According to PET-OMat-S (machine-learned potential), trigonal Co$_{3}$Pd$_{2}$ intermetallic (P-3m1) has a formation energy per atom of 0.07 eV atom⁻¹.